[DFT-r2SCAN] BaSi3 (space group P63/mmc): real relative permittivity (n² − k²) at 633 nm = 6.9, imaginary part of the relative permittivity at 633 nm = 8.6
[DFT-r2SCAN] Y-Ni-Zn compound Y₂Ni₂Zn₃ (space group C2/m, No. 12): real relative permittivity (n² − k²) at 633 nm = -3.8, imaginary part of the relative permittivity at 633 nm = 17
[r2SCAN+rVV10] Sc4Bi3Te (space group Cmmm): real relative permittivity (n² − k²) at 633 nm = 10, imaginary part of the relative permittivity at 633 nm = 14
[DFT-r2SCAN] Zr5Si3S (space group P63/mcm): real relative permittivity (n² − k²) at 633 nm = 6.9, imaginary part of the relative permittivity at 633 nm = 19